Computed values

Task: estimate the LDA (VWN) result for Ru4Pd4Ni (I4/mmm) (+3% strain along the [001] axis, no transverse cell relaxation).
Answer: density of electronic states g(E) within roughly 0.2 eV on either side of the Fermi level 1.534 states/eV per atom

Task: estimate the GGA-PBEsol result for Lu3MoO (R-3c).
Answer: density of electronic states g(E) within roughly 0.2 eV on either side of the Fermi level 0.541 states/eV per atom

Q: What does HISS give for NbWMo2 (Fm-3m)?
A: The density of electronic states g(E) within roughly 0.2 eV on either side of the Fermi level is 0.365 states/eV per atom and the avg. Fermi velocity v_F is 8.724 10⁵ m/s.

Task: estimate the GGA-PBEsol result for SrLaPt2P2 (P-3m1) ((0001) plane strained biaxially by +1%).
Answer: density of electronic states g(E) within roughly 0.2 eV on either side of the Fermi level 0.224 states/eV per atom, strain energy 3.493 meV atom⁻¹ and mean in-plane normal stress in the tension-positive convention 2.715 GPa

Q: What does HSE give for V2CSb (P63/mmc) (on the lattice of Ti2CSb)?
A: The density of electronic states g(E) within roughly 0.2 eV on either side of the Fermi level is 0.530 states/eV per atom.

Q: What does HSE give for CoGaAl (P42/mmc)?
A: The density of electronic states g(E) within roughly 0.2 eV on either side of the Fermi level is 0.317 states/eV per atom.

Q: What does SCAN give for Ge3Sn4 (P-3m1) (remark: doubtful: the average over energy may be far from the value at the Fermi level itself, and can even change the other way)?
A: The density of electronic states g(E) within roughly 0.2 eV on either side of the Fermi level is 0.488 states/eV per atom.

Q: What does GGA-PBEsol give for Pb2Zn3SeTe4 (Immm) (in the unit cell of Pb2Cd3SeTe4)?
A: The density of electronic states g(E) within roughly 0.2 eV on either side of the Fermi level is 0.279 states/eV per atom.